{"compound": "C₄H₇BrINS₂", "space_group": "Cc, monoclinic", "method": "DFT-HSE06", "electron band mass [m₀]": 3.51}
{"compound": "CsRbNa₂Cd₂O₄", "space_group": "C2, monoclinic", "system": "-2.4% biaxial strain parallel to (001)", "method": "DFT-PBEsol", "electron band mass [m₀]": 0.30}
{"compound": "NaSrRhF₆", "space_group": "P312, trigonal", "system": "+1.6% biaxial strain parallel to (0001)", "method": "DFT-r2SCAN", "remark": "doubtful", "electron band mass [m₀]": 4.96}
{"compound": "chalcopyrite CuGaTe2", "space_group": "I-42d", "system": "-0.5% uniaxial strain along [110]", "method": "DFT-PBEsol", "electron band mass [m₀]": 0.04}
{"compound": "Ca₂OF₂", "space_group": "P3̄m1, trigonal", "method": "DFT-r2SCAN", "electron band mass [m₀]": 0.48}
{"compound": "MgTiCl₆", "space_group": "P3, trigonal", "method": "DFT-r2SCAN", "electron band mass [m₀]": 3.72}
{"compound": "BaCu3InS4", "space_group": "Ama2", "method": "AM05", "electron band mass [m₀]": 0.21}
{"compound": "Y₂ScInO₆", "space_group": "R3̄, rhombohedral", "method": "LDA+U", "electron band mass [m₀]": 0.43}
{"compound": "C34H54Se2", "space_group": "P-1", "method": "DFT (LDA)", "remark": "doubtful", "electron band mass [m₀]": 6.48}
{"compound": "HfS2O6", "space_group": "P-3m1", "method": "rev-vdW-DF2", "electron band mass [m₀]": 0.85}
{"compound": "MnCoF₆", "space_group": "R3̄, rhombohedral", "method": "DFT-r2SCAN", "remark": "not the ground state", "electron band mass [m₀]": 3.51}
{"compound": "SnTeS4", "space_group": "P2/m", "system": "+3% shear strain between [100] and [010]", "method": "rev-vdW-DF2", "electron band mass [m₀]": 0.37}
{"compound": "NaLiBeGeSe₄", "space_group": "I4̄, tetragonal", "method": "DFT-HSE06", "electron band mass [m₀]": 0.67}
{"compound": "HfSnSi₂O₈", "space_group": "I4̄m2, tetragonal", "method": "LAK", "electron band mass [m₀]": 0.45}
{"compound": "Te₂SeSO₈", "space_group": "Cm, monoclinic", "method": "TASK", "electron band mass [m₀]": 0.60}
{"compound": "Mg4SSe2Te", "space_group": "I-42m", "method": "DFT-PBEsol", "electron band mass [m₀]": 0.19}
{"compound": "IrSbTe", "space_group": "P2₁3, cubic", "system": "+2% (111) biaxial strain, out-of-plane dimension fixed", "method": "DFT-HSE06", "electron band mass [m₀]": 0.82}
{"compound": "AlBNP", "space_group": "C2/m, monoclinic", "system": "P = 10 GPa", "method": "MN15-L", "electron band mass [m₀]": 0.49}
{"compound": "SrS3", "space_group": "Aea2", "system": "+1.2% biaxial strain in the (001) plane", "method": "GLLB-SC", "electron band mass [m₀]": 0.86}
{"compound": "YSiNO2", "space_group": "Imma", "method": "DFT-PBEsol", "electron band mass [m₀]": 0.56}
{"compound": "3C-AlN", "system": "P = 3 GPa", "method": "vdW-DF-cx", "electron band mass [m₀]": 0.37}
{"compound": "LaSn2BiO6", "space_group": "R-3", "system": "+1% uniaxial strain along [11-20]", "method": "optB88-vdW", "electron band mass [m₀]": 0.72}
{"compound": "GeI₂", "space_group": "P6₃mc, hexagonal", "method": "DFT-HSE06", "electron band mass [m₀]": 0.30}
{"compound": "RbPbBi", "space_group": "P6₃mc, hexagonal", "method": "MVS", "electron band mass [m₀]": 0.23}